Task: estimate the r²SCAN+rVV10 result for initially bare CoSi2(111), ending in a Si-Co-Si trilayer, after adsorbing 16.4 S per nm² (1.10 nm² cell) (remark: a rebuilt layer, which a real surface needn't reach).
Answer: pre-modification mean Bader charge of surface Si that becomes bonded to 1 added S 0.53 e, mean Bader charge of surface Si bonded to 1 added S, after modification 0.89 e, average initial length of the Si–Co back bonds left unbroken by the modification, for surface Si atoms that bond to 1 added S 2.293 Å and mean interatomic distance along intact Si–Co back bonds in the modified surface, for surface Si binding 1 added S 2.290 Å

Task: estimate the r²SCAN+rVV10 result for Cl-covered Si(111) at 10.4 Cl atoms/nm², starting from the clean (2×2) reconstruction with adatoms and rest atoms (1.53 nm² cell) (remark: a rebuilt layer, which a real surface needn't reach).
Answer: Bader charge before modification (mean), lifted surface Si bonded to 3 added Cl 0.13 e and final mean Bader charge on lifted surface Si with 3 bonds to added Cl 2.22 e

Task: estimate the r²SCAN+rVV10 result for Ge(110), with one H on each top Ge atom, after adsorbing 1.5 H per nm² (1.36 nm² cell) (remark: a rebuilt layer, which a real surface needn't reach).
Answer: pre-modification mean Bader charge of surface Ge that becomes bonded to 1 added H 0.15 e, mean Bader charge of surface Ge bonded to 1 added H, after modification 0.48 e, pre-modification average Ge–Ge back-bond distance (bonds that remain unbroken) at surface Ge sites that bind 1 added H 2.441 Å and mean d(Ge–Ge) of intact back bonds, post-modification, surface Ge with 1 added H 2.439 Å

Q: What does r²SCAN+rVV10 give for tetragonal SrTiO3(001) (SrO termination), clean at the outset, carrying 5.0 adsorbed HCl per nm² (1.21 nm² cell) (remark: a rebuilt layer, which a real surface needn't reach)?
A: The pre-modification mean Bader charge of surface Sr that becomes bonded to 1 added Cl is 1.61 e, the mean Bader charge of surface Sr bonded to 1 added Cl, after modification is 1.61 e, the average initial length of the Sr–O back bonds left unbroken by the modification, for surface Sr atoms that bond to 1 added Cl is 2.674 Å and the mean interatomic distance along intact Sr–O back bonds in the modified surface, for surface Sr binding 1 added Cl is 2.686 Å.

Task: estimate the r²SCAN+rVV10 result for a GaN(10-10) slab with 1.0 HBr per nm² adsorbed on its originally bare surface (0.99 nm² cell).
Answer: pre-modification mean Bader charge of surface Ga that becomes bonded to 1 added Br 1.55 e, mean Bader charge of surface Ga bonded to 1 added Br, after modification 1.63 e, average initial length of the Ga–N back bonds left unbroken by the modification, for surface Ga atoms that bond to 1 added Br 1.867 Å and mean interatomic distance along intact Ga–N back bonds in the modified surface, for surface Ga binding 1 added Br 1.943 Å